Within LAK, Ba3SrGe2O8 (Amm2) (remark: doubtful: it includes the strain energy of another functional's geometry) is found to have an energy of formation of -2.60 eV/atom.
triclinic ordered MgSn₀.₇₅Ge₀.₂₅As₂ (P1, no. 1) (uniaxially strained by +2% along [001], zero transverse strain) was studied in PBEsol, where its hole mass (harmonic mean over directions) equals 0.151 m_e, its energy relative to the unstrained cell equals 2.437 meV/atom and its uniaxial stress, positive in tension equals 1.567 GPa.
Within r²SCAN, orthorhombic TiAlMo₅ (Fmm2, no. 42) (at 6 GPa) is found to have a lattice constant a of 3.154 Å, a lattice constant b of 4.425 Å, a lattice constant c of 30.46 Å, a density of 8.666 g/cm³, a mean distance to the nearest neighbour of 2.675 Å and a shortest distance from Mo to its first shell of neighbours of 2.638 Å.
Within SevenNet-0 (machine-learned potential), tetragonal CrFe₂Ni₅ (I4/mmm, no. 139) is found to have a shear modulus (Hill average) of 58.36 GPa, a Young's modulus (Hill average) of 155.7 GPa, an elastic constant C11 of 249.1 GPa, an elastic constant C12 of 77.73 GPa, an elastic constant C13 of 133.6 GPa and an elastic constant C33 of 224.9 GPa.
Within PBEsol, rhombohedral ZnInAsSe (R3m, no. 160) is found to have a volume of 25.5 Å³/atom.
monoclinic TiSn₂S₅Se (Cm, no. 8) was studied in TM, where its mean electron mass equals 1.20 m_e.
Within SevenNet-0 (machine-learned potential), monoclinic MnFe₄Pt₃ (Pm, no. 6) (+1% (001) biaxial strain) is found to have a mean in-plane stress, positive in tension of 4.030 GPa.
Within r²SCAN, monoclinic Fe₃Ir₅ (P2/m, no. 10) is found to have a density of states within about 0.4 eV of the Fermi level of 0.781 states/eV per atom and a largest spin moment on one atom of 3.180 μB.